Task: estimate the r2SCAN+rVV10 result for Pb2PaCl8 (space group C2/m, monoclinic).
Answer: valence-band separation Ev1 − Ev2 within the VBM spin channel 2.53 eV and energy offset to the valence-band maximum of the other spin channel 2.54 eV

Task: estimate the r2SCAN+U result for Mn2Sb2O7 (space group P3121).
Answer: magnetization M 0.00 μ_B/atom

Task: estimate the r2SCAN+rVV10 shifted to the HSE06 gap result for CsAuSiSe3 (space group C2/m, monoclinic).
Answer: refractive index n (λ → ∞) 2.25, ε∞ 5.07, n at 589 nm 2.37, long-wavelength birefringence 0.244, birefringence at a wavelength of 589 nm 0.289 and absorption threshold for vertical transitions at α = 1 μm⁻¹ 3.19 eV

Task: estimate the r2SCAN shifted to the HSE06 gap result for HfAs8O18 (space group C2/c).
Answer: refractive index n (λ → ∞) 1.87, ε∞ 3.48, n at 589 nm 1.90, long-wavelength birefringence 0.054, birefringence at a wavelength of 589 nm 0.059 and constringence 38

Task: estimate the DFT (r2SCAN) result for Ta3Fe4Ga (space group R-3m, rhombohedral).
Answer: average volume of tantalum atoms by Bader partitioning 14.1 Å^3, average volume of iron atoms by Bader partitioning 13.4 Å^3 and average volume of gallium atoms by Bader partitioning 13.7 Å^3

Q: What does DFT (r2SCAN) give for HfCuSi (space group P4/nmm, tetragonal)?
A: The ⟨q_Bader⟩(Hf) is 1.42 e, the ⟨q_Bader⟩(Cu) is -0.29 e and the ⟨q_Bader⟩(Si) is -1.13 e.

Q: What does r2SCAN+rVV10 give for Y6SnSi2Te3 (space group C2/m, monoclinic)?
A: The density of states at the Fermi energy including spin-orbit interaction is 0.15 per eV per atom.

Task: estimate the DFT (r2SCAN) result for Ti5Ta5Si6 (space group Amm2, orthorhombic).
Answer: average interband ε₂ between 800 and 2500 nm 36

Q: What does DFT (r2SCAN) give for AgCu3Se2 (space group C2/m, monoclinic)?
A: The DOS at the Fermi level is 0.028 per eV per atom.

Task: estimate the DFT (r2SCAN) result for BaCaGaGeN (space group P2_1/m, monoclinic).
Answer: first-neighbor distance r(Ga–N) 1.89 Å, first-neighbor distance r(Ga–Ge) 2.46 Å, first-neighbor distance r(Ca–N) 2.57 Å and first-neighbor distance r(Ba–N) 2.63 Å

Task: estimate the r2SCAN+rVV10 result for C13H12O5 (space group P21).
Answer: ⟨q_Bader⟩(C) 0.34 e, ⟨q_Bader⟩(H) 0.13 e and ⟨q_Bader⟩(O) -1.19 e

Q: What does DFT (r2SCAN) give for Nd2MgRuO6 (space group P2_1/c, monoclinic)?
A: The hole mass along the b-axis is 2.5 m₀, the mh at 4° to [001] is 3.8 m₀ and the hole effective mass at 4° from the a* axis is 34 m₀.